Computed values

SCAN+rVV10 predicts that V_Ni⁰ (12-fold site) in Ni₂Ge in P6̄2m (in the germanium-rich limit, using a cell of 27 atoms) (remark: doubtful: it includes the strain energy of another functional's geometry) has a ΔE_f of 0.31 eV. N12 predicts that Cuᵢ⁰ in Sn₃HfO₈ in P2 (24-atom cell, chemical potentials of the pure elements) (remark: doubtful: it includes the strain energy of another functional's geometry) has a ΔE_f of 3.58 eV. DFT-HSE06 gives Bi_Se⁰ in Bi₂Se₃ in R3̄c (in the selenium-rich limit, using a cell of 30 atoms) (remark: doubtful: it includes the strain energy of another functional's geometry) a ΔE_f of 2.87 eV. optPBE-vdW predicts that Gaᵢ⁰ in Al₆GaBN₈ in F4̄3m (32-atom cell, chemical potentials of the pure elements) (remark: doubtful: it includes the strain energy of another functional's geometry) has a ΔE_f of 5.72 eV. SevenNet-0 (machine-learned potential) gives V_S⁰ (site 3 of 3) in Cd₂Pb₃S₅ in C2/m (30-atom cell, chemical potentials of the pure elements) a ΔE_f of 1.16 eV. r2SCAN+SOC predicts that V_La⁰ (site 5 of 5) in SnInLa₁₄ in P4/mmm (32-atom cell, chemical potentials of the pure elements) (remark: doubtful: it includes the strain energy of another functional's geometry) has a ΔE_f of 1.17 eV. PET-OMat-S (machine-learned potential) predicts that a neutral Rh-on-In antisite in RhPt5In2 in Pbam (32-atom cell, from the pure elements) has a ΔE_f of 1.52 eV. r2SCAN+SOC gives a neutral Au vacancy (14-fold site) in Ca4Au3Sb in I4/mmm (32-atom cell, from the pure elements) (remark: doubtful: it includes the strain energy of another functional's geometry) a ΔE_f of 0.90 eV. TM gives P_In⁰ (site 1 of 2) in GaIn₂P₃ in Pmn2₁ (24-atom cell, chemical potentials of the pure elements) (remark: doubtful: it includes the strain energy of another functional's geometry) a ΔE_f of 2.28 eV. DFT-HSE06 predicts that a neutral In vacancy (site 2 of 2) in MoPt12In3 in P4/mmm (32-atom cell, from the pure elements) (remark: doubtful: it includes the strain energy of another functional's geometry) has a ΔE_f of 3.26 eV. MACE-MPA-0 (machine-learned potential) predicts that V_Fe⁰ in GaFeMn₂C in P4/mmm (30-atom cell, chemical potentials of the pure elements) has a ΔE_f of 1.00 eV. DFT-PBEsol gives Hᵢ⁰ in AlIn₇Ba₂ in P4̄m2 (40-atom cell, chemical potentials of the pure elements) a ΔE_f of 0.28 eV. DFT-HSE06 predicts that V_H⁰ in CuH₃NCl in I2₁3 (48-atom cell, chemical potentials of the pure elements) (remark: doubtful: it includes the strain energy of another functional's geometry) has a ΔE_f of 1.80 eV. DFT-HSE06 gives a neutral Mg vacancy in CaMgZn2Al2 in P-3m1 (36-atom cell, from the pure elements) (remark: doubtful: it includes the strain energy of another functional's geometry) a ΔE_f of 1.08 eV. DFT-r2SCAN predicts that a neutral Ti vacancy in TiAl3 in P63/mmc (48-atom cell, Al-rich) has a ΔE_f of -0.27 eV. r2SCAN+rVV10 gives a neutral Sc-on-Co antisite (next to 6 Co, 1 Sc and 7 Ti) in ScTi5Co6 in Immm (24-atom cell, from the pure elements) a ΔE_f of 2.97 eV. r2SCAN+SOC predicts that a neutral Ta vacancy in TaW3Mo4 in Pmmm (32-atom cell, from the pure elements) has a ΔE_f of 4.65 eV. DFT-HSE06 predicts that a neutral Bi-on-Sr antisite in SrBi2ZrO6 in R3 (40-atom cell, from the pure elements) has a ΔE_f of 5.34 eV. DFT-r2SCAN gives Ca_Al⁰ (site 2 of 3) in Al₉YCa₂ in R3̄m (48-atom cell, chemical potentials of the pure elements) (remark: doubtful) a ΔE_f of 1.09 eV. DFT-r2SCAN predicts that Ir_Ti⁰ in Ir₂TaTi in P4/mmm (32-atom cell, chemical potentials of the pure elements) (remark: doubtful) has a ΔE_f of 0.56 eV. DFT-r2SCAN predicts that V_Ag⁰ (14-fold site) in Ag₃Mg₄Ge in R3̄m (32-atom cell, chemical potentials of the pure elements) has a ΔE_f of 0.34 eV. PET-OMat-S (machine-learned potential) predicts that a neutral Al vacancy in MnAl2 in Fddd (24-atom cell, Al-rich) has a ΔE_f of 1.97 eV. PET-OMat-S (machine-learned potential) gives V_Hf⁰ in Ni₄Hf₃Si₂ in P31m (27-atom cell, chemical potentials of the pure elements) a ΔE_f of 3.46 eV. DFT-r2SCAN gives a neutral B interstitial in TiRuO3 in R-3 (40-atom cell, from the pure elements) a ΔE_f of 2.01 eV. DFT-r2SCAN gives Oᵢ⁰ in ZnO in P3m1 (in the oxygen-rich limit, using a cell of 30 atoms) a ΔE_f of 1.90 eV. DFT-PBEsol gives a neutral Sn-on-Mn antisite in MnCo2Sn in P4/mmm (32-atom cell, from the pure elements) a ΔE_f of 0.28 eV. PBEsol+D3(BJ) gives V_Al⁰ (site 1 of 2) in Al₂MgSe₄ in I4̄ (35-atom cell, chemical potentials of the pure elements) (remark: doubtful: it includes the strain energy of another functional's geometry) a ΔE_f of 5.16 eV. SevenNet-l3i5 (machine-learned potential) predicts that V_Se⁰ (site 5 of 10) in Pt₃SnZrSe₁₀ in P3m1 (45-atom cell, chemical potentials of the pure elements) (remark: doubtful: it includes the strain energy of another functional's geometry) has a ΔE_f of 0.82 eV. PET-OMat-S+D3(BJ) (machine-learned potential) predicts that V_Rh⁰ in RhAgGeS₄ in Imma (28-atom cell, chemical potentials of the pure elements) has a ΔE_f of 4.43 eV. DFT-r2SCAN gives V_Ni⁰ in Ni₄MgP₂ in P4₂/mnm (28-atom cell, chemical potentials of the pure elements) a ΔE_f of 1.28 eV. DFT-PBEsol predicts that a neutral Cu vacancy (next to 6 Cu and 6 Zn) in NiCu7Zn4 in P-1 (24-atom cell, from the pure elements) has a ΔE_f of 0.84 eV. r2SCAN+D3(BJ) gives V_Pt⁰ (next to 10 Mo and 2 W) in Pt₃Mo₈W in P2/m (24-atom cell, chemical potentials of the pure elements) (remark: doubtful: it includes the strain energy of another functional's geometry) a ΔE_f of 4.51 eV.